DFT results

We ran PET-OMat-S (machine-learned potential) on KAsF6 [R-3] (+3% uniaxial strain along [0001], other dimensions held) and found that its strain energy per atom is 1.200 meV atom⁻¹ and its uniaxial tensile stress (negative in compression) is 0.765 GPa.
We ran GGA-PBEsol on zincblende BP [F-43m, cubic] (ε_[001] = -2.4%, uniaxial) and found that its strain energy per atom is 6.555 meV atom⁻¹ and its uniaxial tensile stress (negative in compression) is -7.478 GPa.
When Hf2PtSe3STe2 [Cm, monoclinic] ((001) in-plane biaxial strain of +3%, no out-of-plane cell relaxation) is calculated with rVV10, the strain energy per atom is 16.66 meV atom⁻¹ and the mean biaxial stress (tension positive) is 3.231 GPa.
We ran SevenNet-0 (machine-learned potential) on Pt5Au [P4/mmm] (+1.2% biaxial strain in the (001) plane) and found that its strain energy per atom is 1.422 meV atom⁻¹ and its mean biaxial stress (tension positive) is 1.116 GPa.